DFT results

According to RPBE//rev-vdW-DF2, the reaction IrCp(CO)2* → IrCp(CO)* + CO* on Ir(211) precovered with 7.7 NH per nm² (periodic surface cell of 1.82 square nanometres) has a transition-state energy relative to the adsorbed reactant of 0.74 eV, a transition-state energy relative to the gas-phase reactant of 0.56 eV and a transition-state destabilisation relative to the clean surface, both energies referenced to the gas (positive = less stable) of 3.17 eV.
At the HISS level, an O vacancy near an interface of the Al-doped HfO2/SiO2 bilayer on Si(001) (2.3 Å into the amorphous SiO2 from interface 2, the first interface of SiO2 with HfO2, total charge 0, reaction: Si-Si + H2 → Si-H + H-Si) (remark: one path at one site in one model; an end point may not be fully relaxed; the path dips below its start; not checked against measurements) shows an activation energy of the forward reaction of 1.97 eV and an energy difference between final and initial states, E_f − E_i of -1.10 eV.
At the one-shot HSE06 on r²SCAN+rVV10 orbitals and geometries level, a free-standing (100) film of 6 cation layers cut from cubic (Fm-3m) HfO2 (with 1 H2O taken up on each face per 25 Å² cell) (remark: the same calculation in r2SCAN+rVV10 missed its lab check; the film left that phase as it relaxed, and what it became depends on the search; the bare film was held to its symmetry) shows an E_ads per H2O on the clean slab (negative if exothermic) of -4.231 eV.
At the RPBE-D3//r²SCAN+rVV10 level, O3 adsorbed on bare Ge(111), with adatoms and rest atoms (2×2) (coverage 0.60 per nm², reacted: split into O2 (on Ge) and O (on Ge), 1 O-O bond opened) (remark: the same calculation in r2SCAN+rVV10 missed its lab check; other products may be lower) shows a reactive chemisorption energy, gas-phase reference (negative = exothermic) of -5.50 eV.
According to HSE06, the (Y_Zr + Y_Zr) complex in monoclinic ZrO2 (charge -1, spin 1/2, about C1 symmetry, nucleus: O with 3 Zr at 2.06 to 2.17 Å, 2.69 Å from the atom with the most spin) (remark: this charge is never the stable one) has a net p-electron spin within the atom's projector augmented-wave sphere of 0.066 electrons.
At the rev-vdW-DF2 with HSE06 band edges level, Nb on Pb's site in tetragonal PbTiO3 (P4mm) (with the pure elements as reservoirs) (remark: not checked against measurements) shows a defect formation enthalpy with the Fermi energy at midgap of -2.05 eV and a lowest-formation-energy charge state at midgap of 3 e.
According to optB86b-vdW on r²SCAN geometries, Sb solute in NiSi2 (Fm-3m) (Δμ_i ≤ 0 and vacancy E_f ≥ 0 as the only bounds on the rich limits, no limits from other compounds) (remark: not checked against measurements) has an equilibrium activation energy for diffusion by the interstitial mechanism, relative to its most stable site (Ni-rich limit) of 5.60 eV and an equilibrium activation energy for diffusion by the interstitial mechanism, relative to its most stable site (Si-rich limit) of 5.11 eV.
According to ωB97M-V/SMD//B3LYP-D4, the breaking of the Al-N bond in a cluster model of AlN, Al(OH)F(H2O)-NHAl(OH)2(H2O), on reaction with OH⁻ in the aqueous phase (3 additional explicit water molecules, 1 M etchant, hydrolysis) (remark: this method missed its lab check; the metal has fewer neighbors than in many solids, so may react far more easily than its film; the metal may hold too few waters; ωB97M-V's barriers on metals are below measured ones; forms with a further bridge, which can be much lower, were left out) has a gas-phase electronic energy term in the Gibbs free energy barrier ΔG‡ at 25 °C of 60.5 kJ mol⁻¹, a ΔΔG‡_solv (continuum model, 25 °C) of -7.3 kJ mol⁻¹, a zero-point energy contribution to the Gibbs free energy of activation at 25 °C of -8.7 kJ mol⁻¹, a ΔH‡_thermal (25 °C, excl. ZPE) of -1.3 kJ mol⁻¹ and an entropic contribution (−TΔS‡) to the Gibbs free energy of activation at 25 °C of 3.1 kJ mol⁻¹.
According to transition-state theory on RPBE//r²SCAN+rVV10, the ligand transfer O* + BF3 → O-BF2* + F*, which hands F to a top Si atom (originally bonded to 4 O) on amorphous SiO2 bearing 1.4 free OH groups per nm² (in-plane supercell area: 1.45 nm2) (remark: not checked against measurements; one patch of a glass that a learned potential made; the site is in a strained three-membered ring; the surface is metastable, as it has a lower form) has a log10 of the gas-surface reaction rate per open site in s⁻¹ at 1 Torr and 150 °C, gas phase as the initial state of -5.3, a log10 of the gas-surface reaction rate per open site in s⁻¹ at 1 Torr and 250 °C, gas phase as the initial state of -4.1 and a log10 of the gas-surface reaction rate per open site in s⁻¹ at 1 Torr and 350 °C, gas phase as the initial state of -3.2.
At the PBEsol level, the band of the C-H stretch of CH bonded to two C and Hf (8 modes per cell) at the reacting site after the step Si-H* + Hf(MeCp)2Me(OMe) → Si-Hf(MeCp)2(OMe)* + CH4 on Si(100)-(2×1), with one H on each dimer atom (1.2 nm² cell) (remark: the product may have lower forms) shows a harmonic band position averaged over modes with intensities as weights of 3134 cm⁻¹.
At the r2SCAN level, an O atom (bonded to 3 Ga; 2.60 Å from the defect) at an O vacancy (charge +2; the missing O was bonded to 2 Ga and 1 Zn; nearest metals Ga at 3.0 Å, Zn at 3.0 Å, Ga at 3.0 Å, Ga at 3.0 Å and Ga at 3.7 Å) in amorphous ternary oxide containing gallium and zinc in a mole ratio of 1 to 1 (remark: such values missed their lab check; a learned potential made the glass; includes a lasting rearrangement of the glass) shows a C_Q (e²qQ/h) of ¹⁷O of 4.07 MHz and an asymmetry parameter of the nuclear quadrupole interaction of 0.33.
According to r²SCAN+rVV10, yttrium- and chlorine-doped TiO2 anatase (1 Y in place of titanium and 1 Cl in place of oxygen in 16 formula units) (unstressed, most stable arrangement identified, Pm space group) (remark: not checked against measurements) has a smallest unit-cell parameter of 3.803 Å, a second-longest unit-cell edge of 3.835 Å, a maximum cell edge length, max(a, b, c) of 9.727 Å, a V_f.u. of 35.46 Å3 and a max. displacement from ideal site of 0.98 Å.